Computed values

1. α-aluminium oxide in R3̄c, chlorine substituting for oxygen next to zinc substituting for aluminum, charge +1, spin 1/2, about C1 symmetry, nucleus: Al with 6 O at 1.85 to 1.96 Å, 1.96 Å from the atom with the most spin: DD-PBE0 on HSE06 geometries (remark: the isotropic part lacks core polarization) isotropic ²⁷Al HFCC -15.4 MHz, ²⁷Al dipolar hyperfine coupling b (A∥ = a_iso + 2b) 0.96 MHz
2. wurtzite aluminum nitride in P6₃mc, boron substituting for aluminum next to magnesium substituting for aluminum, charge 0, spin 1/2, about Cs symmetry, nucleus: Al with 4 N at 1.89 to 1.90 Å, 4.6 Å from the atom with the most spin, mean of 2 alike: r2SCAN on HSE06 geometries (remark: the isotropic part lacks core polarization) isotropic ²⁷Al HFCC 4.38 MHz, ²⁷Al dipolar hyperfine coupling b (A∥ = a_iso + 2b) 1.25 MHz